DFT results

Cu<sub>2</sub>PdGeSe<sub>4</sub> (I-42m) / r²SCAN / mean ε2 over 800–2500 nm (interband only, no Drude term): 15
marcasite cobalt disulphide / r²SCAN / mean ε2 over 800–2500 nm (interband only, no Drude term): 10
TiCr<sub>3</sub>Ge<sub>2</sub>C<sub>2</sub> (P3m1) / r²SCAN / mean ε2 over 800–2500 nm (interband only, no Drude term): 31
Nb2Te2S (P21/m) / r²SCAN / mean ε2 over 800–2500 nm (interband only, no Drude term): 13
SnGeSe<sub>3</sub> (P-31m) / r²SCAN+rVV10 / mean ε2 over 800–2500 nm (interband only, no Drude term): 2.9
WRu<sub>2</sub> (C2/m) / r²SCAN / mean ε2 over 800–2500 nm (interband only, no Drude term): 62
YbAl<sub>2</sub>Si<sub>2</sub> (P-3m1) / r²SCAN / mean ε2 over 800–2500 nm (interband only, no Drude term): 12
Ti<sub>6</sub>RuRh<sub>5</sub> (Immm) / r²SCAN / mean ε2 over 800–2500 nm (interband only, no Drude term): 39
TaIrAl<sub>2</sub> (P4/mmm) / r²SCAN / mean ε2 over 800–2500 nm (interband only, no Drude term): 26
Sc<sub>3</sub>Co (Pnma) / r²SCAN / mean ε2 over 800–2500 nm (interband only, no Drude term): 29
Y<sub>2</sub>TaB<sub>6</sub> (P6/mmm) / r²SCAN / mean ε2 over 800–2500 nm (interband only, no Drude term): 10
Ir5In2Sn5 (I4mm) / r²SCAN / mean ε2 over 800–2500 nm (interband only, no Drude term): 27
LaNi<sub>2</sub>PN (Cmcm) / r²SCAN / mean ε2 over 800–2500 nm (interband only, no Drude term): 28
Ca<sub>2</sub>RhBi<sub>2</sub> (C2/m) / r²SCAN+rVV10 / mean ε2 over 800–2500 nm (interband only, no Drude term): 21
Nb<sub>2</sub>Ni<sub>2</sub>Sn (Cmmm) / r²SCAN / mean ε2 over 800–2500 nm (interband only, no Drude term): 34
PrPdP (P63/mmc) / r²SCAN / mean ε2 over 800–2500 nm (interband only, no Drude term): 8.4